substitutional silicon (Si_Hf) near the interface in an amorphous HfO2-on-In3GaZn2O8 stack, both layers amorphous, interface 1, depth 2.5 Å into a-HfO2, 8 oxygen neighbors | TASK (remark: one site in one model; one charge is only metastable; the glass itself may hold the carrier; involves a charge at which the stack's own anions bond to each other; the same calculation in HSE06 missed its lab check) | +2/+1 trap level above the valence band edge of amorphous In3GaZn2O8 -0.07 eV
N on O's site near the interface of amorphous Al2O3 on amorphous In3GaZn2O8, 6.9 Å into the amorphous In3GaZn2O8 from interface 1 | HISS (remark: one site in one model; a metastable level in HSE06; the glass itself may hold the carrier; includes a wider rearrangement of the stack; the same calculation in HSE06 missed its lab check) | +3/+2 trap level above the valence band edge of amorphous In3GaZn2O8 2.29 eV | +2/+1 trap level above the valence band edge of amorphous In3GaZn2O8 2.62 eV | +1/0 trap level above the valence band edge of amorphous In3GaZn2O8 2.58 eV